Calculated properties

Within r²SCAN, Ru₄Ga₃Ge (Pmmm) is found to have an electron occupation of the 4s subshell per germanium atom of 1.2, a DOS-weighted average of E − EF over occupied Ge 4s states of -9.84 eV, an electron occupation of the 4p subshell per germanium atom of 2.5 and a DOS-weighted average of E − EF over occupied Ge 4p states of -4.52 eV.
Ba₄PI₂Br (P2/m) was studied in r2SCAN+rVV10, where its electron occupation of the 4p subshell per bromine atom equals 5.7 and its DOS-weighted average of E − EF over occupied Br 4p states equals -6.39 eV.
Sc₁₂Ni₆Bi (Im3̄) was studied in r²SCAN, where its real part of the dielectric function at 633 nm equals 6.5 and its optical dielectric constant (imaginary part, 633 nm) equals 21.
LaPdGeSi (Cmcm) was studied in r²SCAN, where its volume-normalised absorption cross-section of a small spherical particle in water over 400–700 nm equals 17 μm²/μm³ and its volume-normalised absorption cross-section of a small spherical particle in water over 700–1350 nm equals 6.7 μm²/μm³.
ordered CrSeI₀.₅Br₀.₅ (Pmm2) was studied in r2SCAN+rVV10, where its CB effective mass mn* within the layers equals 0.44 m_e, its electron DOS effective mass equals 2.7 m_e, its conduction-band effective DOS at 300 K equals 1.1e+20 cm⁻³, its separation between the lowest conduction band and the next one of the same spin equals 0.01 eV, its ΔE from CBM to opposite-spin CBM equals 1.44 eV and its hole mass equals 0.28 m_e.
NaPdF₄ (P2₁/c) was studied in r²SCAN, where its calculated bandgap equals 0.94 eV.
C28H28CoN2O6 (P-1) was studied in r2SCAN+rVV10 shifted to the HSE06 gap, where its static refractive index n(0) equals 1.81, its ε_inf equals 3.28, its index of refraction at 589 nm equals 1.88, its double refraction at long wavelengths equals 0.420, its optical birefringence at 589 nm equals 0.501 and its νd equals 15.
Within HSE, SrSnS₂F (P4/nmm) is found to have a calculated bandgap of 0.00 eV.
Zr₅Pt (P4/mmm) was studied in r²SCAN, where its NN Zr–Pt separation equals 2.88 Å and its Zr–Zr nearest-neighbor distance equals 3.13 Å.
Sr₂Ni₂Rh (Immm) was studied in r²SCAN, where its C11 equals 153 GPa, its C12 equals 64.1 GPa, its C13 equals 29.9 GPa, its C22 equals 84.6 GPa, its C23 equals 33.9 GPa and its C33 equals 99.7 GPa.
Ba3NiGe2O8 (P-3m1) was studied in r2SCAN+U, where its net spin moment equals 0.00 Bohr magnetons per atom.
Within r²SCAN, Ti5MnIr4 (P4/mmm) is found to have a Vzz(Mn) of 4.76 ×10²¹ V/m², an asymmetry parameter of the electric field gradient at Mn of 0.00, a magnitude of the Mn quadrupole coupling constant of 38.0 MHz and a highest ν_NQR(Mn) of 11.4 MHz.
ordered Sr₀.₇₅Ca₀.₂₅Br₂ (R3̄m) was studied in r2SCAN+rVV10, where its formation energy relative to the convex hull equals 47 meV atom⁻¹, its cohesive energy (E_coh) equals 4.00 eV per atom and its mass density equals 3.72 g/cm3.
Within r²SCAN, AgPt₂Se₄ (Fd3̄m) is found to have an incompressibility of 82 GPa.
Y₁₁Ir₄Zn₉ (Cmmm) was studied in r²SCAN, where its ħω_p equals 2.61 eV, its RMS Fermi velocity equals 3.27 ×10⁵ m/s, its ρλ equals 26.2 ×10⁻¹⁶ Ω m², its minimum plasma energy ħω_p equals 1.54 eV, its largest principal plasma frequency equals 3.86 eV and its ρ0λ along the best axis equals 13.4 ×10⁻¹⁶ Ω m².
Na₂Zn₂(C₂O₄)₃·2H₂O (P2₁/c) was studied in r2SCAN+rVV10, where its average Bader charge of Na equals 0.90 e, its average Bader charge of Zn equals 1.43 e, its average Bader charge of H equals 0.65 e, its average Bader charge of C equals 1.75 e and its average Bader charge of O equals -1.27 e.
La4AuGaO (Cmcm) was studied in r²SCAN, where its volume per atom equals 27.4 A^3/atom.
CuC₁₀N₂H₈Br₄ (P1̄) was studied in r2SCAN+rVV10, where its formation energy per atom equals -0.04 eV per atom.
Within r²SCAN, Mg₁₁Ni₄Ga₉ (Cmmm) is found to have a Vzz(Ni) of -0.92 ×10²¹ V/m², an asymmetry parameter of the electric field gradient at Ni of 0.59, a magnitude of the Ni quadrupole coupling constant of 3.58 MHz and a highest ν_NQR(Ni) of 1.89 MHz.
La₆Pt₁₃Ga₄ (Im3̄m) was studied in r²SCAN, where its volume per atom equals 20.1 A^3/atom.
Within r²SCAN, MnCoSb (P4/nmm) is found to have a formation energy per atom of -0.17 eV per atom.
La12Rh6Bi (Im-3) was studied in r²SCAN, where its mass density equals 7.31 g/cm3.
Within r2SCAN+U, RbCe(SO₄)₂·H₂O (P2₁/c) is found to have an E_VBM − E_VBM(opposite spin) of 2.25 eV and an E_CBM(opposite spin) − E_CBM of 0.89 eV.
Hf2Co3Si5 (Cmc21) was studied in r²SCAN, where its electron occupation of the 5d subshell per hafnium atom equals 3.3, its DOS-weighted average of E − EF over occupied Hf 5d states equals -3.43 eV, its electron occupation of the 3d subshell per cobalt atom equals 8.0, its DOS-weighted average of E − EF over occupied Co 3d states equals -2.33 eV, its electron occupation of the 3p subshell per silicon atom equals 2.8 and its DOS-weighted average of E − EF over occupied Si 3p states equals -4.52 eV.